Simulation summary

With r2SCAN+rVV10, we obtain for SiMe3(NMe2) adsorbed on hydroxylated bixbyite Y2O3(111), with 3.1 bridging OH per nm² (coverage 0.52 per nm², intact) a shortest interfacial N-Y bond, adsorbate N to substrate Y of 2.80 Å, a largest Si-N bond length change upon adsorption of 0.045 Å and a largest C-N bond length change upon adsorption of 0.021 Å.